First-principles data

| crystal | symmetry | system | method | remark | result |
|---|---|---|---|---|---|
| Ag3Au3O4 | R-3m | - | DFT-HSE06 | - | formation enthalpy 0.16 eV per atom |
| Ti2ZnN MAX phase | - | - | DFT (LDA) | - | N(E) within ~0.2 eV of EF 0.545 states/eV per atom |
| WTaN2 | P3m1 | - | DFT-r2SCAN | - | N(E) within ~0.2 eV of EF 0.745 states/eV per atom; Fermi-surface average of vF 2.760 10⁵ m/s; orientationally averaged unscreened plasma frequency 3.992 eV; in-plane Drude plasma frequency 4.305 eV; Drude plasma energy ħω_p along the c axis 3.277 eV; orientation-averaged ρλ product 10.36 10⁻¹⁶ Ω m² |
| ZrRuZn2 | P4/mmm | lattice parameters set to ZrRuAu2 values | DFT-PBEsol | - | N(E) within ~0.2 eV of EF 0.679 states/eV per atom; orientationally averaged unscreened plasma frequency 5.544 eV; in-plane Drude plasma frequency 5.933 eV; Drude plasma energy ħω_p along the c axis 4.670 eV; orientation-averaged ρλ product 8.997 10⁻¹⁶ Ω m²; (ρλ)_ab 7.880 10⁻¹⁶ Ω m² |
| Eu2PdPtGe6 | Amm2 | - | DFT-r2SCAN | - | magnetic moment per atom 1.36 Bohr magnetons per atom |
| Co2Mn3O8 | P63mc | - | SevenNet-l3i5 (machine-learned potential) | not the ground state | bulk modulus 120 GPa |
| YPtAs | P-6m2 | - | MACE-MPA-0 (machine-learned potential) | without LO-TO splitting | maximum zone-center phonon frequency (no LO-TO splitting) 199 cm^-1 |
| Cs4H3F | I4/mmm | - | DFT-r2SCAN | - | electron band mass 0.55 m0 |